Computed values

crystal	space group	method	result
NaCaSb	Pnma	r²SCAN	V/N 31.5 Å³ per atom
triclinic As1 Cu4 Pt5	P-1	r²SCAN	D_calc 15.42 g/cm3; cohesive energy per atom 4.81 eV/atom; Fermi-level density of states 0.539 per eV per atom
orthorhombic Ba2 Bi1 H1	Pnma	r²SCAN+rVV10	enthalpy of formation -1.03 eV/atom
monoclinic Cl2 Cs1 Li1	C2/c	GGA-PBE	enthalpy of formation -1.95 eV/atom